Calculated properties

| Formula | Space group | System | Theory | Result |
|---|---|---|---|---|
| Fe2Au2Sr3O5Se2 | I4/mmm | - | PET-OMat-S (machine-learned potential) | mean atomic volume 16.6 A^3/atom |
| PbNi7 | P-6m2 | - | GAM | net spin moment 0.41 μ_B/atom |
| MoWCoNi2Si4 | C2 | at 8 GPa | PBEsol | mean density of states in a window of roughly ±0.4 eV centred on EF 0.498 states/eV per atom |
| Zn3Ag7 | C2/m | (001) biaxial strain, ε = -3% | r²SCAN | mean atomic volume 16.1 A^3/atom |